Simulation summary

TlNaSe2 (I-42d, tetragonal) was studied in r2SCAN+rVV10, where its heat of formation equals -0.65 eV per atom.

Within vdW-DF3-opt2, cubic potassium hexabromostannate is found to have a magnetic moment of 0.00 Bohr magnetons per atom.

LuPb2SbO6 (R-3, rhombohedral) was studied in DFT-HSE06, where its calculated band gap equals 4.01 eV.

sodium aurate (C2/m, monoclinic) was studied in DFT-r2SCAN, where its ρ equals 7.84 g/cm³ and its cohesion energy equals 3.44 eV per atom.